{"compound": "AgCo", "space_group": "#123", "method": "DFT-LDA", "remark": "doubtful: it includes the strain energy of another functional's geometry", "energy of mixing from Ag and Co in the Fm-3m structure [meV/atom]": 480.7}
{"compound": "AgCo3", "space_group": "#221", "method": "MACE-MPA-0 (machine-learned potential)", "remark": "doubtful: the cell and its end members may not have kept one structure", "energy of mixing from Ag and Co in the Fm-3m structure [meV/atom]": 367.7}